With r²SCAN+U, we obtain for TlFePaO<sub>5</sub> (space group P-1, No. 2) an electron effective mass m<sub>e</sub>* at 22° to [111] of 0.99 m_0, an electron effective mass m<sub>e</sub>* at 8° to [1−11] of 3.1 m_0 and an electron effective mass m<sub>e</sub>* at 22° to [10−1] of 4.3 m_0.
With r²SCAN+rVV10, we obtain for RbAgPuSe<sub>2</sub>S (space group P2<sub>1</sub>/m, No. 11) a Fermi-level density of states of 0.24 per eV per atom.
With r²SCAN, we obtain for Ti<sub>2</sub>Bi (space group I4/mmm, No. 139) a Fermi-level density of states of 0.50 per eV per atom.
Calculations on Sc<sub>4</sub>Rh<sub>2</sub>Ag (space group R-3m, No. 166) with r²SCAN yield a Sc 3d partial density of states at the Fermi level per eV per Sc atom of 0.64, a Rh 4d partial density of states at the Fermi level per eV per Rh atom of 0.13 and an Ag 4d partial density of states at the Fermi level per eV per Ag atom of 0.056.